At the DFT (PBEsol) level, LiBaP(11-20) (P63/mmc, #194) (11.2 Å thick) shows a surface energy of 0.81 J m⁻². According to DFT (r2SCAN), K2MgZrSe2S2 (P2/m, #10) has a conduction-band effective mass of 0.66 mₑ. According to DFT-LDA, CaNi4B (P6/mmm, #191) has a density of states N(E) averaged over approximately EF ± 0.4 eV of 0.902 states/eV per atom. According to hybrid DFT (HSE06), Al2Ge2O7(010) (P21/c, #14) (14.4 Å thick) (remark: doubtful: it includes the strain energy of another functional's geometry) has a surface energy of 1.09 J m⁻². At the DFT (r2SCAN) level, Pd2Ni3(10-11) (R-3m, #166) (6.8 Å thick) shows a density of states N(E) averaged over approximately EF ± 0.2 eV of 1.000 states/eV per atom, a DOS spin polarization near EF of -58.32 % and a largest atomic spin magnetic moment of 0.976 Bohr magnetons. At the r²SCAN+D3(BJ) level, La substituting for Lu in fergusonite LuNbO4 (C2/c) (1 in 4) shows a substitution energy E_sub of 0.44 eV. At the PET-OMat-S (machine-learned potential) level, Co2Hf3Si4 (C2/m, #12) shows an average volume per atom of 15.1 Å³/atom. According to DFT (r2SCAN), a Cu-on-Mg substitution (site 1 of 2) in Mg3HfZr12 (P4/mmm, #123) (sublattice concentration 1/6) has a density of states N(E) averaged over approximately EF ± 0.4 eV of 1.061 states/eV per atom. At the hybrid DFT (HSE06) level, Sb substituting for S (3-fold site) in Cs2PbZn2S4 (C2/m) (1 in 12) shows a calculated largest energy gap near the Fermi level of 1.662 eV, a calculated highest occupied to lowest unoccupied eigenvalue gap of 0.507 eV, a net spin magnetization integrated over the cell of 1 Bohr magnetons and a largest atomic spin magnetic moment of 0.181 Bohr magnetons. According to DFT (PBEsol), Cr5Co (Cmmm, #65) (remark: doubtful) has a net spin moment of 0.44 μ_B/atom. According to HSE06+D3(BJ), ordered In0.5Ga0.5Te0.5S0.5 (Pm, #6) (remark: doubtful: it includes the strain energy of another functional's geometry) has a ΔH_mix relative to Ga2TeS (R3m) and In2TeS (R3m) of 12.22 meV per atom. According to MACE-MPA-0 (machine-learned potential), Ta substituting for Ru in Ru2B3 (P63/mmc) (1 in 16) has a substitution energy E_sub of -0.01 eV. At the rVV10 level, a freestanding sheet of RhTeBr (P21/m, #11) (2-layer) shows a cleavage energy of 0.41 J m⁻². According to DFT-LDA, a freestanding sheet of Bi2S2Te (R3m, #160) (thickness 1 layer) (remark: doubtful: it includes the strain energy of another functional's geometry) has an E_form of -0.32 eV/atom. According to DFT (r2SCAN), Zr2Ag3(100) (P4/nmm, #129) (7.0 Å thick) has a surface energy of 1.72 J m⁻². According to AM05, Ta2Si (Pnma) has a density of states N(E) averaged over approximately EF ± 0.4 eV of 0.364 states/eV per atom. According to DFT (r2SCAN), a Na-on-Ba substitution (12-fold site) in Ba3SrNb2O9 (P-3m1, #164) (sublattice concentration 1/9) has a net spin magnetization integrated over the cell of 1 Bohr magnetons and a largest atomic spin magnetic moment of 0.146 Bohr magnetons. At the hybrid DFT (HSE06) level, N substituting for O (site 1 of 3) in SrGa2O4 (Ama2) (1 in 24) shows a calculated highest occupied to lowest unoccupied eigenvalue gap of 2.611 eV, a net spin magnetization integrated over the cell of 1 Bohr magnetons and a largest atomic spin magnetic moment of 0.667 Bohr magnetons. At the DFT (r2SCAN) level, neutral H at an interstitial site in CaSc2Pd2 (P4/mbm, #127) (cell size N_atoms = 30) shows a maximum host-atom displacement Δr_max of 0.379 Å. According to DFT (r2SCAN), an Al-on-Zn substitution (site 1 of 3) in Sr2Pd3CuZn4 (P-4m2, #115) (x_Al = 25%) has a density of states N(E) averaged over approximately EF ± 0.4 eV of 0.395 states/eV per atom. According to DFT (r2SCAN), an Au-on-Ga substitution in Ta2GaC MAX phase (P63/mmc, #194) (sublattice concentration 1/8) has a lattice parameter a of 3.116 Å, a c of 13.61 Å, an average distance from the impurity site to the 12 nearest atoms of 2.987 Å and an atomic volume change ΔΩ/Ω0 of 0.930 %. According to hybrid DFT (HSE06), Pb substituting for Sc (site 2 of 3) in Sc3InAl2N6 (Pm) (1 in 12) has a calculated largest energy gap near the Fermi level of 1.113 eV, a calculated highest occupied to lowest unoccupied eigenvalue gap of 0.655 eV, a net spin magnetization integrated over the cell of 1 Bohr magnetons and a largest atomic spin magnetic moment of 0.197 Bohr magnetons. According to DFT (r2SCAN), the neutral Ge vacancy (next to 2 S, 2 Se and 2 Te) in Ge6SSeTe4 (Pm, #6) (cell size N_atoms = 24) has an average outward breathing displacement of the defect's nearest neighbours of 0.107 Å and a maximum host-atom displacement Δr_max of 0.297 Å. According to LAK, Mg2Pb3S4Se (R-3m, #166) (remark: doubtful: it includes the strain energy of another functional's geometry) has an E_form of -1.01 eV/atom.